Computed values

| Crystal | Symmetry | Case | Theory | Remark | Result |
|---|---|---|---|---|---|
| Ag4SiCO6 | Pm | - | SevenNet-0 (machine-learned potential) | - | formation energy -1.05 eV/atom |
| CaSb | P-62m | neutral Ca vacancy (site 2 of 2), 36-atom supercell, Sb-rich conditions | TM | doubtful: it includes the strain energy of another functional's geometry | formation energy 1.84 eV |
| CaPd2GaGe | P4/nmm | - | HSE06 | doubtful: it includes the strain energy of another functional's geometry | formation energy -0.81 eV/atom |
| Mg3YCu3(0001) | P63/m | thickness t = 6.5 Å | HISS | doubtful | density of states within about 0.2 eV of the Fermi level 0.341 states/eV per atom |
| MnS2 | P-3m1 | - | rVV10 | - | orbital moment of the most magnetic element 0.002 μB |
| CuBC4N4 | P-43m | Se atom occupying a Cu lattice site, 1 out of 4 | HSE06 | - | calculated widest gap near the Fermi level 2.571 eV; calculated gap between filled and empty levels 1.402 eV; net spin moment of the cell 1 μB; largest spin moment on one atom 0.338 μB |
| Mg2Sc3Ni2(110) | Cmmm | thickness t = 7.2 Å | r2SCAN | - | surface energy 1.41 J/m2 |
| Sr2CuP2O8 | C2/m | Si atom occupying a P lattice site, 1 out of 4 | HSE06 | not the ground state | calculated gap between filled and empty levels 1.692 eV; net spin moment of the cell 1 μB; largest spin moment on one atom 0.758 μB |